1. Zn-Pt compound ZnPt, thin (001)-oriented layer, about 7 Å thick, with Cd for the outermost Pt: DFT-PBEsol (remark: doubtful) density of states within about 0.2 eV of the Fermi level 0.406 states/eV per atom
2. HfZr3O8 (hafnium zirconium oxide) (I-42m), neutral O vacancy (next to 1 Hf and 1 Zr), 24-atom cell: DFT-PBE largest shift of a host atom 0.240 Å
3. rock salt ZrN(001) surface (Fm-3m), 11.4 Å film: DFT-PBEsol density of states within about 0.2 eV of the Fermi level 0.339 states/eV per atom
4. Hf2 S1 Se1 Te2 (Pm), 2D sheet, 1 layer: rev-vdW-DF2 (remark: doubtful: it includes the strain energy of another functional's geometry) formation energy -1.10 eV/atom
5. GaInO3 (gallium indium oxide) (R3c), Pb substituting for In, 12.5% Pb: DFT-PBE largest spin moment on one atom 0.139 μB
6. Ge1 Hf2 O8 Sn1 (P2): r2SCAN+rVV10 hole mass (harmonic mean over directions) 1.826 m_e
7. SiGe (P1), neutral Si vacancy (site 3 of 6), 24-atom cell, Si-rich: DFT-r2SCAN (remark: doubtful: it includes the strain energy of another functional's geometry) formation energy 3.04 eV
8. Ru-Cu-Al compound RuCuAl4 (R-3m), (11-20) face, 8.2 Å film: PET-OMat-S (machine-learned potential) surface energy 1.31 J/m2
9. CaF2-type PtAl2: DFT-PBEsol lattice constant a 5.894 Å, density 8.079 g/cm³, mean distance to the nearest neighbour 2.552 Å, mean distance from Al to its 4 nearest neighbours 2.552 Å [observed: a = 5.91 Å (fluorite, 298 K), density 7.963 g/cm³ (X-ray)]
10. CdI2-type PtSe2, 2D sheet, 2 layers: DFT (LDA) ionization potential 5.07 eV
11. As2 B1 In1(11-20) surface (P3m1), 3.8 Å film: MACE-MPA-0 (machine-learned potential) surface energy 0.07 J/m2
12. SiGe3N4O2 (P1): DFT-r2SCAN theoretical widest gap near the Fermi level 3.804 eV, theoretical gap between filled and empty levels 3.804 eV